Calculated properties

| crystal | symmetry | functional | remark | highest-frequency Γ mode without LO–TO splitting [cm⁻¹] |
|---|---|---|---|---|
| Ag2 Cu1 Fr3 P2 | C2/m | PET-MAD-S 1.6 (machine-learned potential) | without LO-TO splitting | 333 |
| SrSnHf2O6 | P4/mmm | SevenNet-0 (machine-learned potential) | without LO-TO splitting | 765 |
| Co6 Ge3 Ni2 Si1 | P3m1 | PET-OMat-S (machine-learned potential) | without LO-TO splitting | 355 |
| Ca1 O4 Ru1 | I4_1/a | SevenNet-0 (machine-learned potential) | not the ground state; without LO-TO splitting | 780 |
| C2H7N3S2 | P-1 | rVV10 | without LO-TO splitting | 3159 |
| Al1 Ca1 La1 Sn1 | Amm2 | PET-MAD-S 1.6 (machine-learned potential) | without LO-TO splitting | 237 |
| La1 Mg2 O6 Ta1 | R-3 | SevenNet-l3i5 (machine-learned potential) | without LO-TO splitting | 736 |
| Hf3Pt | Cmcm | PBEsol | without LO-TO splitting | 164 |